Simulation summary

Calculations on the ethylenediamine-assisted Si–O hydrolysis step in the aqueous etching of SiO₂ (modeled by the SiF₃-OSi(OH)₃ cluster) (plus 3 explicit H2O, etchant conc. 1 M, proceeding associatively on a path other than the lowest found) with PBE0-D3(BJ)/SMD//B3LYP-D4 (remark: this method missed its lab check) yield an activation free energy at 25 °C (largest rise from the reactants or any earlier minimum) of 47.0 kJ/mol.
Calculations on the silicon nitride wet-etch step in which aqueous H₃O⁺ breaks the Si-N bond of the model cluster SiF₃-NH₂ by acid hydrolysis (plus 3 explicit H2O, etchant conc. 1 M, proceeding associatively on a path other than the lowest found) with DLPNO-CCSD(T)/CBS//B3LYP-D4 plus ωB97M-V/SMD solvation (remark: this method missed its lab check; rough, as a constrained structure stands in for a saddle; a structure keeps a stray imaginary mode; probably too high, as the hydronium must stay beside the bond; ωB97M-V's Si-N barriers are far below those from measured etch rates) yield an activation free energy at 25 °C (largest rise from the reactants or any earlier minimum) of 56.4 kJ/mol.
With PBE0-D3(BJ)/SMD//B3LYP-D4, we obtain for Si–O bond cleavage in Si(OSiH₃)(OH)₂-OSiH₃ (SiO₂ cluster model) by OH⁻ and N(CH₃)₄⁺ in aqueous solution (associative route in 1 M pre-associated etchant with 3 extra explicit solvent waters) (remark: this method missed its lab check) an activation free energy at 25 °C (largest rise from the reactants or any earlier minimum) of 63.3 kJ/mol and a per-bond log10 TST rate (rate in s⁻¹) for 1 M preassociated etchant at T = 25 °C of 1.7.
With ωB97M-V/SMD//B3LYP-D4, we obtain for HF-mediated Ga–N bond scission in aqueous [Ga(OH)₃–NH₂]⁻ (cluster model for GaN in alkaline media) (pathway with the entering group first bound to the metal, at 1 M etchant with 3 more explicit waters) (remark: this method missed its lab check; the metal has fewer neighbors than in many solids, so may react far more easily than its film; the metal may hold too few waters; ωB97M-V's barriers on metals are below measured ones) an activation free energy at 25 °C (largest rise from the reactants or any earlier minimum) of 18.2 kJ/mol and a log10(k_Eyring/s⁻¹) per bond at 25 °C with 1 mol/L etchant of 9.6.
Calculations on F⁻-induced Si–N bond scission in Si(NHSiH₃)(OH)₂-NHSiH₃ (a cluster representing silicon nitride) in water (3 additional explicit H₂O, etchant at 1 mol L⁻¹, associative reaction path) with LC-ωPBE-D3(BJ)/SMD//B3LYP-D4 (remark: this method missed its lab check; ωB97M-V's Si-N barriers are far below those from measured etch rates) yield an activation free energy at 25 °C (largest rise from the reactants or any earlier minimum) of 70.8 kJ/mol and a log10(k_Eyring/s⁻¹) per bond at 25 °C with 1 mol/L etchant of 0.4.
With LC-ωPBE-D3(BJ)/SMD//B3LYP-D4, we obtain for the aqueous cleavage of the Si-O bond of Si(OH)-O at a corner of the prism Si6O9, on the edge between its two triangles, whose other corners bear H (a cluster model of SiO2) by H3PO4 (plus 3 explicit H2O, etchant conc. 1 M, proceeding associatively on a path other than the lowest found) (remark: this method missed its lab check) an activation free energy at 25 °C (largest rise from the reactants or any earlier minimum) of 82.9 kJ/mol.
Calculations on the HF-assisted hydrolysis of the Si–Si bond in the silicon cluster model Si(SiH₃)F₂-SiH₃ in aqueous solution (plus 3 explicit H2O, etchant conc. 1 M, proceeding associatively on a path other than the lowest found) with r²SCAN-D4/SMD//B3LYP-D4 (remark: this method missed its lab check) yield an activation free energy at 25 °C (largest rise from the reactants or any earlier minimum) of 94.2 kJ/mol.
Calculations on the cleavage of the Ge–Ge bond in GeH₂(OH)-GeH₃ (Ge cluster model) by HF in aqueous solution (3 additional explicit H₂O, etchant at 1 mol L⁻¹, associative reaction path) with ωB97M-V/C-PCM//B3LYP-D4 (remark: this method missed its lab check; ωB97M-V's barriers for Ge and SiGe are far above those from measured etch rates) yield an activation free energy at 25 °C (largest rise from the reactants or any earlier minimum) of 162.3 kJ/mol and a log10(k_Eyring/s⁻¹) per bond at 25 °C with 1 mol/L etchant of -15.6.
With ωB97M-V/C-PCM//B3LYP-D4, we obtain for the aqueous oxidation of the Ge-Ge bond of GeHF2-GeH3 (a cluster model of germanium) by peracetic acid (3 further explicit waters, etchant at 1 mol/L, multistep oxidation) (remark: this method missed its lab check; ωB97M-V's barriers for Ge and SiGe are far above those from measured etch rates) an activation free energy at 25 °C (largest rise from the reactants or any earlier minimum) of 126.8 kJ/mol and a log10(k_Eyring/s⁻¹) per bond at 25 °C with 1 mol/L etchant of -9.4.
With ωB97M-V/SMD//B3LYP-D4, we obtain for F⁻-induced Si–N bond scission in Si(NH₂)₂F-NHSiH₃ (a cluster representing silicon nitride) in water (1 further explicit water, etchant at 1 mol/L, associative path) (remark: this method missed its lab check; with so few waters the separated reactants lie too high, so the etchant seems too reactive; ωB97M-V's Si-N barriers are far below those from measured etch rates) an activation free energy at 25 °C (largest rise from the reactants or any earlier minimum) of 85.9 kJ/mol, a log10(k_Eyring/s⁻¹) per bond at 25 °C with 1 mol/L etchant of -2.3 and a log_10 of the per-bond second-order Eyring rate constant (M⁻¹ s⁻¹) at 25 °C in the dilute limit of 2.3.
Calculations on the aqueous GeH(GeH₃)₂–H + H2O reaction (Ge–H cleavage, germanium cluster model) (1 further explicit water, in pure water, direct path with no adduct) with r²SCAN-D4/SMD//B3LYP-D4 (remark: this method missed its lab check; ωB97M-V's barriers for Ge and SiGe are far above those from measured etch rates) yield an activation free energy at 25 °C (largest rise from the reactants or any earlier minimum) of 202.0 kJ/mol and a log10(k_Eyring/s⁻¹) per bond at 25 °C in pure water of -22.6.
Calculations on Si–Cl bond cleavage in SiCl₂(OH)-Cl by HF in aqueous solution (3 additional explicit H₂O, etchant at 1 mol L⁻¹, associative reaction path) with LC-ωPBE-D3(BJ)/SMD//B3LYP-D4 (remark: this method missed its lab check) yield an activation free energy at 25 °C (largest rise from the reactants or any earlier minimum) of 49.7 kJ/mol and a log10(k_Eyring/s⁻¹) per bond at 25 °C with 1 mol/L etchant of 4.1.
With DLPNO-CCSD(T)/CBS//B3LYP-D4 plus ωB97M-V/SMD solvation, we obtain for Si-C bond breaking by OH⁻ in the water-solvated SiF₃-CH₃ cluster model of a low-permittivity organosilicate (no further explicit waters, etchant at 1 mol/L, associative path) (remark: this method missed its lab check; with so few waters the separated reactants lie too high, so the etchant seems too reactive) an activation free energy at 25 °C (largest rise from the reactants or any earlier minimum) of 153.4 kJ/mol and a log10(k_Eyring/s⁻¹) per bond at 25 °C with 1 mol/L etchant of -14.1.
Calculations on the oxidative reaction between the HO₂⁻ ion and the Si–H bond of Si(SiH₃)F₂–H (a molecular model of silicon) in aqueous medium (multistep oxidation in 1 M etchant with 3 extra explicit solvent waters) with ωB97M-V/C-PCM//B3LYP-D4 (remark: this method missed its lab check; probably too high, as this functional overestimates saddles with a long O-O bond) yield an activation free energy at 25 °C (largest rise from the reactants or any earlier minimum) of 77.4 kJ/mol and a log10(k_Eyring/s⁻¹) per bond at 25 °C with 1 mol/L etchant of -0.8.
With LC-ωPBE-D3(BJ)/SMD//B3LYP-D4, we obtain for the aqueous cleavage of the In-O bond of In(OH)2(H2O)-OIn(OH)2(H2O) (a cluster model of In2O3) by HF2⁻ (3 further explicit waters, etchant at 1 mol/L, a path on which the metal first binds the new group) (remark: this method missed its lab check; the metal has fewer neighbors than in many solids, so may react far more easily than its film; the metal may hold too few waters; ωB97M-V's barriers on metals are below measured ones; forms with a further bridge, which can be much lower, were left out) an activation free energy at 25 °C (largest rise from the reactants or any earlier minimum) of 29.7 kJ/mol and a log10(k_Eyring/s⁻¹) per bond at 25 °C with 1 mol/L etchant of 7.6.
Calculations on the aqueous cleavage of the Sn-O bond of Sn(CH3)(OH)2-OSn(OH)2CH3 (a cluster model of a tin-oxo resist) by acetic acid (3 further explicit waters, etchant at 1 mol/L, an alternative to the lowest path found, a path on which the metal first binds the new group) with LC-ωPBE-D3(BJ)/SMD//B3LYP-D4 (remark: this method missed its lab check; rough, as a constrained structure stands in for a saddle; the metal has fewer neighbors than in many solids, so may react far more easily than its film; the metal may hold too few waters; ωB97M-V's barriers on metals are below measured ones; forms with a further bridge, which can be much lower, were left out) yield an activation free energy at 25 °C (largest rise from the reactants or any earlier minimum) of 29.2 kJ/mol.
With ωB97M-V/C-PCM//B3LYP-D4, we obtain for the rupture of the Si–N linkage of Si(NH₂)₂F-NHSiH₃, a molecular model of silicon nitride, by F⁻ together with NH₄⁺ in aqueous medium (associative route in 1 M pre-associated etchant with 3 extra explicit solvent waters) (remark: this method missed its lab check; probably overstates the barrier, as another protonated group would leave first; ωB97M-V's Si-N barriers are far below those from measured etch rates) an activation free energy at 25 °C (largest rise from the reactants or any earlier minimum, on or off the pathway) of 43.8 kJ/mol and a per-bond log10 TST rate (rate in s⁻¹) for 1 M preassociated etchant at T = 25 °C of 5.1.
With ωB97M-V/SMD//B3LYP-D4, we obtain for the aqueous cleavage of the Si-C bond of Si(CH2SiH3)F2-CH2SiH3 (a cluster model of SiC or SiCO) by F⁻ (3 further explicit waters, etchant at 1 mol/L, associative path) (remark: this method missed its lab check; B3LYP-D4 and ωB97M-V disagree, so the saddle may be misplaced) an activation free energy at 25 °C (largest rise from the reactants or any earlier minimum) of 158.7 kJ/mol, a log10(k_Eyring/s⁻¹) per bond at 25 °C with 1 mol/L etchant of -15.0 and a log_10 of the per-bond second-order Eyring rate constant (M⁻¹ s⁻¹) at 25 °C in the dilute limit of -15.0.
Calculations on the aqueous cleavage of the Si-N bond of Si(CH3)(OH)2-NHSiH3 (a cluster model of SiCN) by F⁻ (3 further explicit waters, etchant at 1 mol/L, associative path) with r²SCAN-D4/SMD//B3LYP-D4 (remark: this method missed its lab check; ωB97M-V's Si-N barriers are far below those from measured etch rates) yield an activation free energy at 25 °C (largest rise from the reactants or any earlier minimum) of 64.4 kJ/mol and a log10(k_Eyring/s⁻¹) per bond at 25 °C with 1 mol/L etchant of 1.5.
Calculations on the aqueous cleavage of the P-F bond of [PH(O)2-F]⁻ by acid hydrolysis with H3O⁺ (3 further explicit waters, etchant at 1 mol/L, associative path) with r²SCAN-D4/SMD//B3LYP-D4 (remark: this method missed its lab check; probably too high, as the hydronium must stay beside the bond) yield an activation free energy at 25 °C (largest rise from the reactants or any earlier minimum) of 84.8 kJ/mol and a log10(k_Eyring/s⁻¹) per bond at 25 °C with 1 mol/L etchant of -2.1.
With LC-ωPBE-D3(BJ)/SMD//B3LYP-D4, we obtain for the silicon nitride wet-etch step in which aqueous H₃O⁺ breaks the Si-N bond of the model cluster Si(OH)₃-NH₂ by acid hydrolysis (3 additional explicit H₂O, etchant at 1 mol L⁻¹, associative reaction path) (remark: this method missed its lab check; ωB97M-V's Si-N barriers are far below those from measured etch rates) an activation free energy at 25 °C (largest rise from the reactants or any earlier minimum) of 31.0 kJ/mol and a log10(k_Eyring/s⁻¹) per bond at 25 °C with 1 mol/L etchant of 7.4.
Calculations on the aqueous GeH₂(OH)-SiH₃ + OH⁻ reaction (Ge–Si cleavage, SiGe cluster model) (3 additional explicit H₂O, etchant at 1 mol L⁻¹, associative reaction path) with ωB97M-V/SMD//B3LYP-D4 (remark: this method missed its lab check; ωB97M-V's barriers for Ge and SiGe are far above those from measured etch rates) yield an activation free energy at 25 °C (largest rise from the reactants or any earlier minimum) of 87.6 kJ/mol, a log10(k_Eyring/s⁻¹) per bond at 25 °C with 1 mol/L etchant of -2.6 and a log_10 of the per-bond second-order Eyring rate constant (M⁻¹ s⁻¹) at 25 °C in the dilute limit of -2.6.
Calculations on the aqueous Si(OH)₃-N(CH₃)₂ + OH⁻ reaction (Si–N cleavage, SiCN cluster model) (3 additional explicit H₂O, etchant at 1 mol L⁻¹, associative reaction path) with LC-ωPBE-D3(BJ)/SMD//B3LYP-D4 (remark: this method missed its lab check; ωB97M-V's Si-N barriers are far below those from measured etch rates) yield an activation free energy at 25 °C (largest rise from the reactants or any earlier minimum) of 50.5 kJ/mol and a log10(k_Eyring/s⁻¹) per bond at 25 °C with 1 mol/L etchant of 3.9.
With LC-ωPBE-D3(BJ)/SMD//B3LYP-D4, we obtain for the aqueous oxidation of the Ge-Si bond of GeH3-SiH3 (a cluster model of SiGe) by HO2⁻ (3 further explicit waters, etchant at 1 mol/L, multistep oxidation) (remark: this method missed its lab check; ωB97M-V's barriers for Ge and SiGe are far above those from measured etch rates) an activation free energy at 25 °C (largest rise from the reactants or any earlier minimum) of 69.6 kJ/mol and a log10(k_Eyring/s⁻¹) per bond at 25 °C with 1 mol/L etchant of 0.6.
With LC-ωPBE-D3(BJ)/SMD//B3LYP-D4, we obtain for the aqueous-phase reaction of HF with SiH₂(OH)-SiH₃ (Si cluster model) that breaks the Si-Si bond (plus 3 explicit H2O, etchant conc. 1 M, proceeding associatively on a path other than the lowest found) (remark: this method missed its lab check) an activation free energy at 25 °C (largest rise from the reactants or any earlier minimum) of 102.6 kJ/mol.
Calculations on the aqueous cleavage of the Si-H bond of Si(SiH3)(PH2)(OH)-H (a cluster model of silicon with phosphorus) by OH⁻ (3 additional explicit H₂O, etchant at 1 mol L⁻¹, associative reaction path) with ωB97M-V/C-PCM//B3LYP-D4 (remark: this method missed its lab check) yield an activation free energy at 25 °C (largest rise from the reactants or any earlier minimum) of 51.7 kJ/mol and a log10(k_Eyring/s⁻¹) per bond at 25 °C with 1 mol/L etchant of 3.7.
Calculations on the breaking of the silicon–silicon bond in Si(SiH₃)(OH)₂-SiH₃ (a molecular model of silicon) by the F⁻ anion with the NH₄⁺ cation in water (associative route in 1 M pre-associated etchant with 3 extra explicit solvent waters) with ωB97M-V/SMD//B3LYP-D4 (remark: this method missed its lab check) yield an activation free energy at 25 °C (largest rise from the reactants or any earlier minimum) of 40.4 kJ/mol and a per-bond log10 TST rate (rate in s⁻¹) for 1 M preassociated etchant at T = 25 °C of 5.7.
With ωB97M-V/SMD//B3LYP-D4, we obtain for aqueous-phase Ge–O bond cleavage by H2O in the Ge(OH)₂F-OSiH₃ model cluster for the oxide of SiGe (pure water, 3 explicit water molecules added, via the associative pathway) (remark: this method missed its lab check) an activation free energy at 25 °C (largest rise from the reactants or any earlier minimum) of 28.0 kJ/mol and a log10(k_Eyring/s⁻¹) per bond at 25 °C in pure water of 7.9.
Calculations on the aqueous oxidation of the In-As bond of In(OH)2(H2O)-AsH2 (a cluster model of InAs) by H2O2 (3 further explicit waters, etchant at 1 mol/L, multistep oxidation) with ωB97M-V/C-PCM//B3LYP-D4 (remark: this method missed its lab check; B3LYP-D4 and ωB97M-V disagree, so the saddle may be misplaced; probably too high, as this functional overestimates saddles with a long O-O bond; the metal has fewer neighbors than in many solids, so may react far more easily than its film; the metal may hold too few waters; ωB97M-V's barriers on metals are below measured ones) yield an activation free energy at 25 °C (largest rise from the reactants or any earlier minimum) of 137.2 kJ/mol and a log10(k_Eyring/s⁻¹) per bond at 25 °C with 1 mol/L etchant of -11.2.
With ωB97M-V/C-PCM//B3LYP-D4, we obtain for the aqueous cleavage of the Si-Si bond of Si(GeH3)(SiH3)(OH)-SiH3 (a cluster model of SiGe) by water (3 further explicit waters, in pure water, direct path with no adduct) (remark: this method missed its lab check) an activation free energy at 25 °C (largest rise from the reactants or any earlier minimum) of 120.9 kJ/mol and a log10(k_Eyring/s⁻¹) per bond at 25 °C in pure water of -8.4.
With r²SCAN-D4/SMD//B3LYP-D4, we obtain for the aqueous cleavage of the Si-O bond of SiF3-OSiH3 (a cluster model of SiO2) by water (helped by NH4⁺) (3 additional explicit H₂O, etchant at 1 mol L⁻¹, associative reaction path) (remark: this method missed its lab check) an activation free energy at 25 °C (largest rise from the reactants or any earlier minimum) of 36.6 kJ/mol and a log10(k_Eyring/s⁻¹) per bond at 25 °C with 1 mol/L etchant of 6.4.
With r²SCAN-D4/SMD//B3LYP-D4, we obtain for water attack facilitated by HF(aq) on the SiN_x model cluster Si(OH)₃-N(SiH₃)₂ with rupture of the Si–N bond (3 additional explicit H₂O, etchant at 1 mol L⁻¹, associative reaction path) (remark: this method missed its lab check; ωB97M-V's Si-N barriers are far below those from measured etch rates) an activation free energy at 25 °C (largest rise from the reactants or any earlier minimum) of 77.3 kJ/mol and a log10(k_Eyring/s⁻¹) per bond at 25 °C with 1 mol/L etchant of -0.7.